Compound & System & Functional & Remark & ¹³⁹La isotropic hyperfine coupling constant [MHz] & Axial component T of the ¹³⁹La A-tensor (A∥ = a$_{iso}$ + 2T) [MHz] \\
\hline
A-lanthana & hafnium-for-lanthanum substitution paired with a fluorine-for-oxygen substitution, charge -1, spin 1/2, on the O site with 6 La at a mean 2.73 Å, about C1 symmetry, nucleus: La with 7 O at 2.39 to 2.99 Å, 3.75 Å from the atom with the most spin & DD-PBE0 on HSE06 geometries & the cell is far too small for this state; the isotropic part lacks core polarization & 21.5 & 9.42 \\